Computed values

Q: What does MACE-MPA-0+D3(BJ) (machine-learned potential) give for Mg2Be2SeTe3 (P-4m2)?
A: The K_0 is 53 GPa.

Task: estimate the HSE06+D3(BJ) result for MgBiSbF8 (Cm).
Answer: calculated lowest direct band-gap energy E_dir 6.046 eV

Q: What does r2SCAN give for Zn2CdCa2Te5 (I-4m2)?
A: The effective mass of electrons is 0.19 m_e.

Task: estimate the PBEsol result for Pd2La2GeAs (P-6m2).
Answer: mean density of states in a window of roughly ±0.2 eV centred on E_F 0.588 states/eV per atom, G_VRH 35.09 GPa, Hill-averaged Young's modulus 94.00 GPa, C11 172.3 GPa, C12 105.6 GPa and C13 66.85 GPa

Task: estimate the PBEsol result for Ga3InSb3As (Pmm2) (+0.75% uniaxial strain along [100]) (remark: without LO-TO splitting).
Answer: ω_max(Γ) 233 cm⁻¹

Task: estimate the DD-RSH-CAM result for Al3InSb2P2 (P3m1) (+0.5% uniaxial strain along [1-100]).
Answer: calculated energy band gap 0.75 eV

Task: estimate the PBEsol result for Ni2RuW (P4/mmm).
Answer: mean density of states in a window of roughly ±0.2 eV centred on E_F 0.698 states/eV per atom, average Fermi velocity 2.825 10⁵ m/s, G_VRH 139.1 GPa, Hill-averaged Young's modulus 360.2 GPa, C11 433.4 GPa and C12 264.0 GPa

Q: What does HSE06 give for VGeAs (I4mm)?
A: The volume per atom is 14.3 Å³ per atom.

Task: estimate the Stillinger-Weber (force field) result for Cd3ZnS3Te (Pm) (-0.5% biaxial strain in the (010) plane) (remark: without LO-TO splitting).
Answer: ω_max(Γ) 430 cm⁻¹

Task: estimate the LDA result for Ni2In-type CaH2 (P63/mmc) (started as Cmcm).
Answer: formation energy from the elements -0.71 eV per atom
As measured, CaH2 (Pnma) has a formation enthalpy of -189 kJ/mol, or -0.653 eV/atom (298.15 K).

Q: What does EAM (force field) give for Ti5Mg (P-6m2) (at 10 GPa)?
A: The wavenumber of the lowest-lying optical phonon at the Brillouin zone centre (negative if imaginary) is 63.38 cm⁻¹.

Task: estimate the PET-OMat-S (machine-learned potential) result for Ni3CoCr (Cm).
Answer: formation energy from the elements 0.02 eV per atom